Computed values

[r²SCAN] Pb4SrO5 in C2/m (remark: doubtful: it includes the strain energy of another functional's geometry): E_f = -1.40 eV atom⁻¹
[AM05] Hg5Cd3S4Se4 in P3m1 (remark: doubtful: it includes the strain energy of another functional's geometry): E_f = -0.40 eV atom⁻¹
[GGA-PBEsol] Sc2K2O2TeS in Pmm2: E_f = -1.88 eV atom⁻¹
[PET-OMAD-S+D3(BJ) (machine-learned potential)] Ga2In2BAs5 in C2: E_f = -0.01 eV atom⁻¹
[BLYP] TlFe5 in P4/mmm (remark: doubtful: it includes the strain energy of another functional's geometry): E_f = 0.37 eV atom⁻¹
[vdW-DF-cx] TaFeSr2O6 in P4/mmm: E_f = -2.99 eV atom⁻¹
[r²SCAN+rVV10] CO (carbon monoxide) in Fm-3m: E_f = 2.35 eV atom⁻¹
[r²SCAN+SOC] MgAgZn2S4 in Ama2: E_f = -0.84 eV atom⁻¹
[rVV10] C10H4I2N4S4 in P21/c: E_f = 0.13 eV atom⁻¹
[DFT-LDA] HfCaN2 in Pmmn (remark: doubtful: it includes the strain energy of another functional's geometry): E_f = -1.78 eV atom⁻¹
[PET-MAD-S 1.6 (machine-learned potential)] Sn2Ge2SeTe3 in Cm: E_f = -0.18 eV atom⁻¹
[GGA-PBEsol] InMgF5 in Immm: E_f = -2.88 eV atom⁻¹
[RPA@r²SCAN] AlB4N5 in Imm2: E_f = -1.15 eV atom⁻¹
[r²SCAN+rVV10] Co2MoTi3Si3 in Amm2 (remark: doubtful: it includes the strain energy of another functional's geometry): E_f = -0.72 eV atom⁻¹
[MS-B86bl] CrTiAs2 in Pmc21 (remark: doubtful: it includes the strain energy of another functional's geometry): E_f = -0.57 eV atom⁻¹
[rev-vdW-DF2] Hf3S2Te4 in P3m1: E_f = -1.11 eV atom⁻¹
[RPA@r²SCAN] ZnCu2O3 in Cmmm: E_f = -0.74 eV atom⁻¹
[MACE-MPA-0 (machine-learned potential)] CuCo7 in Imm2: E_f = 0.05 eV atom⁻¹
[GGA-PBEsol] K2CN2 (dipotassium cyanamide) in C2/m: E_f = -0.53 eV atom⁻¹
[mBEEF] SnZnAg2Ba in Imm2 (remark: doubtful: it includes the strain energy of another functional's geometry): E_f = -0.37 eV atom⁻¹
[OFR2] ordered AlP0.5As0.5 in Pmn21 (remark: doubtful: it includes the strain energy of another functional's geometry): E_f = -0.59 eV atom⁻¹
[rev-vdW-DF2] V2ReS2Se4 in P3m1: E_f = -0.60 eV atom⁻¹
[SevenNet-0 (machine-learned potential)] RhV3Sc2 in R-3m: E_f = -0.26 eV atom⁻¹
[GGA-PBEsol] InPt3Mg4 in P4/mmm: E_f = -0.64 eV atom⁻¹
[vdW-DF-C09] Rb2Ge2Se5 in P21/c: E_f = -0.74 eV atom⁻¹
[mBEEF] W2NbSe6 in Cm (remark: doubtful: it includes the strain energy of another functional's geometry): E_f = -0.56 eV atom⁻¹
[GGA-PBEsol] SrAg2SnS3Se in P1: E_f = -0.72 eV atom⁻¹
[HSE] Pt4Ge in P-1 (remark: doubtful: it includes the strain energy of another functional's geometry): E_f = -0.31 eV atom⁻¹
[HSE] ZrHf2Cu6As6 in P-31m (remark: doubtful: it includes the strain energy of another functional's geometry): E_f = -0.58 eV atom⁻¹
[r²SCAN] Pt3Hf5 in P-4m2: E_f = -0.79 eV atom⁻¹
[GGA-PBEsol] InCo2U in Fm-3m: E_f = 0.05 eV atom⁻¹
[HSE] TaRuCu3Pt in Cc (remark: doubtful: it includes the strain energy of another functional's geometry): E_f = -0.06 eV atom⁻¹